Within optB88-vdW, the neutral B interstitial (B_{i}) in La2Nb2O5S2 (space group I4/mmm, no. 139) (supercell of 33 atoms) is found to have an electronic DOS in a window of about ±0.4 eV centered on the Fermi energy of 0.112 states/eV per atom. Within BEEF-vdW, HfZr5GaSb2 (space group Amm2) is found to have an electronic DOS in a window of about ±0.4 eV centered on the Fermi energy of 0.486 states/eV per atom and an energy of mixing ΔE_mix (reference states: Hf6GaSb2 and Zr6GaSb2, both in space group P-62m) of -13.99 meV atom⁻¹. FeMgO2 (space group P4/mmm, no. 123) was studied in mBEEF, where its electronic DOS in a window of about ±0.4 eV centered on the Fermi energy equals 0.528 states/eV per atom, its spin polarization near the Fermi level equals -99.99 %, its largest on-site spin moment equals 3.669 μB and its energy of mixing ΔE_mix (reference states: FeO and MgO, both in space group Fm-3m) equals 49.91 meV atom⁻¹. C3Ge4Si7 (space group Cm, no. 8) was studied in HSE06, where its electronic DOS in a window of about ±0.4 eV centered on the Fermi energy equals 0.045 states/eV per atom.